First-principles data

| Formula | Symmetry | Functional | Result |
|---|---|---|---|
| InZnYCa | P4mm | r²SCAN | interband imaginary permittivity ε″ at 3 eV 12; interband imaginary permittivity ε″ at 5 eV 4.7 |
| BiInMg2 | P21/m | r2SCAN+rVV10 | interband imaginary permittivity ε″ at 3 eV 18; interband imaginary permittivity ε″ at 5 eV 3.5 |
| AlZn3Cu4Y2 | P-4m2 | r²SCAN | interband imaginary permittivity ε″ at 0.5 eV 111; interband imaginary permittivity ε″ at 0.75 eV 50; interband imaginary permittivity ε″ at 1 eV 33; interband imaginary permittivity ε″ at 1.25 eV 17; interband imaginary permittivity ε″ at 1.5 eV 11; interband imaginary permittivity ε″ at 2 eV 6.9 |
| Ga4ZnPd3Y2 | P-4m2 | r²SCAN | interband imaginary permittivity ε″ at 3 eV 7.0; interband imaginary permittivity ε″ at 5 eV 7.0 |